{"formula": "H interstitial near the Si(111) interface with Si3N4", "case": "2.4 Å into Si from interface 1, 1 Si bonds at q = +1, 1 Si bonds at q = -1", "xc": "HISS", "remark": "one site in one model; shallow levels aren't counted", "Fermi-level-independent charge state within the band gap of Si [e]": 1}
{"formula": "O vacancy near the interface of HfO2/SiO2 on Si(001) (model 2)", "case": "amorphous SiO2 at its second interface with HfO2 (interface 3), 1.6 Å into the SiO2, site with 1 bonds to Hf and 2 to Si", "xc": "DFT (r2SCAN)", "remark": "one site in one model; shallow levels aren't counted", "Fermi-level-independent charge state within the band gap of Si [e]": 0.00}
{"formula": "interstitial O near the interfaces of the Hf0.5Zr0.5O2/SiO2 stack on Si(001)", "case": "3.3 Å into the amorphous Hf0.5Zr0.5O2 from interface 3, the second interface of SiO2 with Hf0.5Zr0.5O2, bonded to 1 Hf + 2 Zr at charge -2", "xc": "DFT (r2SCAN)", "remark": "one site in one model; shallow levels aren't counted; includes a wider rearrangement of the stack; the defect moves or rebonds away from this site", "Fermi-level-independent charge state within the band gap of Si [e]": -2}
{"formula": "N dangling bond (backed by two Si) with O in place of the N near the interface of nitrided SiO2 on Si(110)", "case": "located in Si, interface 2 at a distance of 0.2 Å", "xc": "DFT (r2SCAN)", "remark": "one site in one model; shallow levels aren't counted", "Fermi-level-independent charge state within the band gap of Si [e]": 0.00}